According to r2SCAN+rVV10, monoclinic SrGe2Br6 [C2/m, No. 12] has a theoretical density of 4.146 g/cm³, an average nearest-neighbor distance ⟨dNN⟩ of 2.824 Å, an a-axis length of 17.20 Å, a cell length b of 4.174 Å, a length of lattice vector c of 8.031 Å and an interaxial angle β in the conventional cell of 98.24 deg.
At the r2SCAN meta-GGA level, tetragonal GaInZnSe4 [I-4, No. 82] shows a theoretical density of 5.217 g/cm³, an average nearest-neighbor distance ⟨dNN⟩ of 2.457 Å, an a-axis length of 5.643 Å, a length of lattice vector c of 11.31 Å, a mean nearest-neighbour (NN) distance of indium for a coordination number of 4 of 2.608 Å and a mean nearest-neighbour (NN) distance of gallium for a coordination number of 4 of 2.425 Å.
At the r2SCAN meta-GGA level, tetragonal SnTl2ZnAs4 [I-42m, No. 121] shows a theoretical density of 6.646 g/cm³, an average nearest-neighbor distance ⟨dNN⟩ of 2.557 Å, an a-axis length of 6.046 Å, a length of lattice vector c of 12.20 Å and a mean distance d_avg of the 4 nearest atoms from the Tl site of 2.694 Å.
According to HSE06 hybrid DFT, orthorhombic ZnPb2S3 [Cmcm, No. 63] has a theoretical density of 6.711 g/cm³, an average nearest-neighbor distance ⟨dNN⟩ of 2.529 Å, an a-axis length of 5.859 Å, a cell length b of 16.55 Å, a length of lattice vector c of 5.880 Å and a mean distance d_avg of the 6 nearest atoms from the Zn site of 2.735 Å.
According to HSE06 hybrid DFT, monoclinic MnHg2CdS4 [Cm, No. 8] (remark: not the ground state) has a theoretical density of 5.802 g/cm³, an average nearest-neighbor distance ⟨dNN⟩ of 2.499 Å, an a-axis length of 13.70 Å, a cell length b of 4.144 Å, a length of lattice vector c of 7.137 Å and an interaxial angle β in the conventional cell of 100.1 deg.
According to r2SCAN meta-GGA, tetragonal HgNa2F5 [P4/mmm, No. 123] has a theoretical density of 4.016 g/cm³, an average nearest-neighbor distance ⟨dNN⟩ of 2.290 Å, an a-axis length of 5.674 Å, a length of lattice vector c of 4.387 Å and a mean distance d_avg of the 10 nearest atoms from the Na site of 2.946 Å.
At the r2SCAN meta-GGA level, RhZnSn [F-43m] shows a theoretical density of 8.496 g/cm³, an average nearest-neighbor distance ⟨dNN⟩ of 2.631 Å, an a-axis length of 6.077 Å and a mean distance d_avg of the 8 nearest atoms from the Rh site of 2.631 Å.
According to DFT (PBEsol), tetragonal ordered Au2Te0.5Se2.5 [I4/m, No. 87] has a theoretical density of 10.52 g/cm³, an a-axis length of 8.674 Å, a length of lattice vector c of 5.497 Å and a mean distance d_avg of the 6 nearest atoms from the Au site of 2.721 Å.
According to r2SCAN meta-GGA, rhombohedral ScFrSe2 [R-3m, No. 166] has a theoretical density of 5.871 g/cm³, an average nearest-neighbor distance ⟨dNN⟩ of 2.975 Å, an a-axis length of 4.064 Å, a length of lattice vector c of 25.26 Å and a mean distance d_avg of the 6 nearest atoms from the Sc site of 2.760 Å.
According to DFT (PBEsol), anticotunnite Li2O has a theoretical density of 2.171 g/cm³, an average nearest-neighbor distance ⟨dNN⟩ of 1.946 Å, an a-axis length of 5.065 Å, a cell length b of 3.093 Å, a length of lattice vector c of 5.835 Å and a minimum distance from Li to any other atom of 1.943 Å. In experiments on Li2O (Fm-3m), the density is 2013 kg/m³, or 2.013 g/cm³ (298 K).
According to r2SCAN meta-GGA, orthorhombic ordered Sn0.5Ge2.5Pb [Cmm2, No. 35] has a theoretical density of 6.479 g/cm³, an average nearest-neighbor distance ⟨dNN⟩ of 2.594 Å, an a-axis length of 8.570 Å, a cell length b of 8.646 Å, a length of lattice vector c of 6.201 Å and a mean distance d_avg of the 4 nearest atoms from the Pb site of 2.746 Å.
At the r2SCAN meta-GGA level, orthorhombic Ni5CoNb2 [C222, No. 21] shows a theoretical density of 9.298 g/cm³, an average nearest-neighbor distance ⟨dNN⟩ of 2.560 Å, an a-axis length of 5.131 Å, a cell length b of 7.299 Å, a length of lattice vector c of 5.133 Å and a mean nearest-neighbour (NN) distance of cobalt for a coordination number of 12 of 2.569 Å.